Compound & Space group & Theory & Computed bandgap [eV] \\
\hline
Cu$_2$ClF$_3$ & Cmc2$_1$ & HSE06+D3 & 3.62 \\